Relaxed structures from a DFT study of the aqueous half-reaction [GeCl(OH)3] + 2 e⁻ ⇌ [GeOCl(OH)]²⁻ + H2O

They can include metastable forms and fragments. Learned potentials proposed many of the starting structures.

A dissolved species (1 Cl, 1 Ge, 1 H and 2 O atoms, charge -2, singlet), relaxed in B3LYP-D4 in a continuum of water:
5
pbc="F F F"
Ge 0.432 0.84 0.04
Cl -2.361 0.6 0.498
O 0.419 0.994 -1.702
O 0.733 -1.077 0.118
H 0.776 -1.357 1.046

A dissolved species with 12 outer waters (1 Cl, 1 Ge, 25 H and 14 O atoms, charge -2, singlet), relaxed in B3LYP-D4 in a continuum of water:
41
pbc="F F F"
Ge -0.021 0.726 0.329
Cl -1.92 -0.557 1.747
O -0.455 0.088 -1.268
O 1.337 -0.561 0.748
H 1.694 -0.384 1.648
O -0.516 3.216 2.676
H -0.163 2.777 1.873
H -0.079 4.082 2.715
O -0.313 0.821 4.16
H -0.344 1.735 3.806
H -0.851 0.314 3.514
O 2.731 -3.435 -1.491
H 3.04 -2.501 -1.429
H 2.016 -3.468 -0.811
O 3.231 -0.695 -1.226
H 2.685 -0.403 -1.99
H 2.603 -0.618 -0.463
O 1.019 -2.81 -3.644
H 1.123 -1.831 -3.613
H 1.646 -3.125 -2.953
O -2.55 1.274 -2.405
H -1.762 0.841 -1.958
H -2.889 1.919 -1.749
O 2.191 -0.054 3.405
H 1.321 0.29 3.731
H 2.791 0.705 3.448
O 1.3 -0.092 -3.147
H 0.595 0.036 -2.413
H 1.226 0.673 -3.736
O -3.136 2.378 2.05
H -2.306 2.825 2.322
H -2.868 1.437 1.971
O 0.649 -3.17 0.346
H 0.91 -2.24 0.578
H -0.046 -3.029 -0.34
O -1.082 -2.433 -1.698
H -0.871 -1.462 -1.511
H -0.474 -2.661 -2.432
O -3.542 3.191 -0.542
H -3.421 2.9 0.397
H -4.499 3.302 -0.645
